gas-phase reaction HfCp2Cl2 + HF → HfCp2FCl + HCl
functional: transition-state theory on CCSD(T)//PBE0-D3(BJ)
remark: not checked against measurements; the barrier from the reactants' complex may be much higher
log10 of the rate per molecule in s⁻¹ at a co-reactant partial pressure of 100 Pa and 200 °C: -1.0
log10 of the rate per molecule in s⁻¹ at a co-reactant partial pressure of 100 Pa and 300 °C: -0.4
log10 of the rate per molecule in s⁻¹ at a co-reactant partial pressure of 100 Pa and 400 °C: 0.0

gas-phase reaction WO2Cl2 + H2 → WO2HCl + HCl
functional: transition-state theory on CCSD(T)//PBE0-D3(BJ)
remark: not checked against measurements
log10 of the rate per molecule in s⁻¹ at a co-reactant partial pressure of 100 Pa and 200 °C: -12.6
log10 of the rate per molecule in s⁻¹ at a co-reactant partial pressure of 100 Pa and 300 °C: -9.7
log10 of the rate per molecule in s⁻¹ at a co-reactant partial pressure of 100 Pa and 400 °C: -7.7

gas-phase reaction Ru(EtCp)Me(CO)2 + SiH4 → Ru(EtCp)H(CO)2 + SiH3Me
functional: transition-state theory on ωB97M(2)//PBE0-D3(BJ)
remark: not checked against measurements; oxidative addition wasn't searched
log10 of the rate per molecule in s⁻¹ at a co-reactant partial pressure of 100 Pa and 200 °C: -22.9
log10 of the rate per molecule in s⁻¹ at a co-reactant partial pressure of 100 Pa and 300 °C: -18.5
log10 of the rate per molecule in s⁻¹ at a co-reactant partial pressure of 100 Pa and 400 °C: -15.4

gas-phase reaction Ga(NMe2)3 + HF → GaF(NMe2)2 + HNMe2
functional: transition-state theory on r²SCAN-D4//PBE0-D3(BJ)
remark: not checked against measurements; the reactants first form a complex; the barrier from the reactants' complex may be much higher; at the collision or kT/h limit
log10 of the rate per molecule in s⁻¹ at a co-reactant partial pressure of 100 Pa and 300 °C: 6.9
log10 of the rate per molecule in s⁻¹ at a co-reactant partial pressure of 100 Pa and 400 °C: 6.9

the gas-phase reaction Ir(acac)3 + H2 → IrH(acac)2 + Hacac, acac: acetylacetonato
functional: transition-state theory on PBE0-D3(BJ)
remark: not checked against measurements; oxidative addition wasn't searched
log10 of the rate per molecule in s⁻¹ at a co-reactant partial pressure of 100 Pa and 200 °C: -13.7
log10 of the rate per molecule in s⁻¹ at a co-reactant partial pressure of 100 Pa and 300 °C: -10.4
log10 of the rate per molecule in s⁻¹ at a co-reactant partial pressure of 100 Pa and 400 °C: -8.0

gas-phase reaction B(OEt)3 + HF → BF(OEt)2 + EtOH
functional: transition-state theory on r²SCAN-D4//PBE0-D3(BJ)
remark: not checked against measurements; the barrier from the reactants' complex may be much higher
log10 of the rate per molecule in s⁻¹ at a co-reactant partial pressure of 100 Pa and 200 °C: -3.6
log10 of the rate per molecule in s⁻¹ at a co-reactant partial pressure of 100 Pa and 300 °C: -2.5
log10 of the rate per molecule in s⁻¹ at a co-reactant partial pressure of 100 Pa and 400 °C: -1.7

gas-phase reaction InCp + HF → InF + CpH
functional: transition-state theory on CCSD(T)//PBE0-D3(BJ)
remark: not checked against measurements; the barrier from the reactants' complex may be much higher
log10 of the rate per molecule in s⁻¹ at a co-reactant partial pressure of 100 Pa and 200 °C: -0.5
log10 of the rate per molecule in s⁻¹ at a co-reactant partial pressure of 100 Pa and 300 °C: 0.2
log10 of the rate per molecule in s⁻¹ at a co-reactant partial pressure of 100 Pa and 400 °C: 0.7

gas-phase reaction Ir(Me-amd)(CO)2 + NH3 → Ir(NH2)(CO)2 + HMe-amd, Me-amd: N,N'-dimethylacetamidinato
functional: transition-state theory on ωB97M-V//PBE0-D3(BJ)
remark: not checked against measurements; the saddle lies below the separated products; the reactants first form a complex; the barrier from the reactants' complex may be much higher
log10 of the rate per molecule in s⁻¹ at a co-reactant partial pressure of 100 Pa and 200 °C: -4.9
log10 of the rate per molecule in s⁻¹ at a co-reactant partial pressure of 100 Pa and 300 °C: -2.5
log10 of the rate per molecule in s⁻¹ at a co-reactant partial pressure of 100 Pa and 400 °C: -0.8

the gas-phase reaction AlMe3 + NH3 → AlMe2(NH2) + CH4
functional: transition-state theory on PBE0-D3(BJ)
remark: not checked against measurements; the barrier from the reactants' complex may be much higher
log10 of the rate per molecule in s⁻¹ at a co-reactant partial pressure of 100 Pa and 200 °C: 1.6
log10 of the rate per molecule in s⁻¹ at a co-reactant partial pressure of 100 Pa and 300 °C: 1.8
log10 of the rate per molecule in s⁻¹ at a co-reactant partial pressure of 100 Pa and 400 °C: 2.0

gas-phase reaction TiCp(OMe)3 + H2 → TiCpH(OMe)2 + MeOH
functional: transition-state theory on r²SCAN-D4//PBE0-D3(BJ)
remark: not checked against measurements
log10 of the rate per molecule in s⁻¹ at a co-reactant partial pressure of 100 Pa and 200 °C: -12.0
log10 of the rate per molecule in s⁻¹ at a co-reactant partial pressure of 100 Pa and 300 °C: -9.3
log10 of the rate per molecule in s⁻¹ at a co-reactant partial pressure of 100 Pa and 400 °C: -7.4

gas-phase reaction Sn(iPr)(NMe2)3 + HF → Sn(iPr)F(NMe2)2 + HNMe2
functional: transition-state theory on ωB97M-V//PBE0-D3(BJ)
remark: not checked against measurements; the reactants first form a complex; the barrier from the reactants' complex may be much higher; at the collision or kT/h limit
log10 of the rate per molecule in s⁻¹ at a co-reactant partial pressure of 100 Pa and 400 °C: 6.9

the gas-phase reaction YCp3 + HF → YCp2F + CpH
functional: transition-state theory on CCSD(T)//PBE0-D3(BJ)
remark: not checked against measurements; the reactants first form a complex; the barrier from the reactants' complex may be much higher
log10 of the rate per molecule in s⁻¹ at a co-reactant partial pressure of 100 Pa and 200 °C: 5.3
log10 of the rate per molecule in s⁻¹ at a co-reactant partial pressure of 100 Pa and 300 °C: 4.9
log10 of the rate per molecule in s⁻¹ at a co-reactant partial pressure of 100 Pa and 400 °C: 4.7

gas-phase reaction Ni(dmamp)2 + H2 → NiH(dmamp) + Hdmamp, dmamp: 1-dimethylamino-2-methyl-2-propoxo
functional: transition-state theory on ωB97M-V//PBE0-D3(BJ)
remark: not checked against measurements; the saddle lies below the separated products; a ground state's spin is unsure; spin-contaminated; the products need a change of spin; oxidative addition wasn't searched
log10 of the rate per molecule in s⁻¹ at a co-reactant partial pressure of 100 Pa and 200 °C: -10.0
log10 of the rate per molecule in s⁻¹ at a co-reactant partial pressure of 100 Pa and 300 °C: -7.5
log10 of the rate per molecule in s⁻¹ at a co-reactant partial pressure of 100 Pa and 400 °C: -5.7

the gas-phase reaction Rh(iPr-amd)(C2H4)2 + NH3 → Rh(NH2)(C2H4)2 + HiPr-amd, iPr-amd: N,N'-diisopropylacetamidinato
functional: transition-state theory on ωB97M-V//PBE0-D3(BJ)
remark: not checked against measurements; the saddle lies below the separated products; the barrier from the reactants' complex may be much higher
log10 of the rate per molecule in s⁻¹ at a co-reactant partial pressure of 100 Pa and 200 °C: -3.7
log10 of the rate per molecule in s⁻¹ at a co-reactant partial pressure of 100 Pa and 300 °C: -1.3
log10 of the rate per molecule in s⁻¹ at a co-reactant partial pressure of 100 Pa and 400 °C: 0.3

the gas-phase reaction ZnMe2 + HF → ZnMeF + CH4
functional: transition-state theory on ωB97M-V//PBE0-D3(BJ)
remark: not checked against measurements; the barrier from the reactants' complex may be much higher
log10 of the rate per molecule in s⁻¹ at a co-reactant partial pressure of 100 Pa and 200 °C: -0.3
log10 of the rate per molecule in s⁻¹ at a co-reactant partial pressure of 100 Pa and 300 °C: 0.4
log10 of the rate per molecule in s⁻¹ at a co-reactant partial pressure of 100 Pa and 400 °C: 1.0

gas-phase reaction PdCp(allyl) + H2O → PdCp(OH) + propene
functional: transition-state theory on ωB97M-V//PBE0-D3(BJ)
remark: not checked against measurements; the saddle lies below the separated products; unsure, as CCSD(T) disagrees; a ground state's spin is unsure; the products need a change of spin; the barrier from the reactants' complex may be much higher
log10 of the rate per molecule in s⁻¹ at a co-reactant partial pressure of 100 Pa and 200 °C: -9.3
log10 of the rate per molecule in s⁻¹ at a co-reactant partial pressure of 100 Pa and 300 °C: -7.3
log10 of the rate per molecule in s⁻¹ at a co-reactant partial pressure of 100 Pa and 400 °C: -5.8